Calculated properties

an As dangling bond (backed by one As, one Ga and one In) near the interface of Al2O3 on As-terminated In0.5Ga0.5As(001), 1.4 Å into the In0.5Ga0.5As from interface 2, the lower As-terminated (001) face of In0.5Ga0.5As against Al2O3, total charge 0, reaction: As-H + H2O → As-OH + H2 | HISS (remark: one path at one site in one model; an end point may not be fully relaxed; may include a change elsewhere in the stack; more than one step, with one saddle converged; not checked against measurements) | relative energy of the transition structure (zero: neutral passivated defect alone + gaseous H₂O): 1.50 eV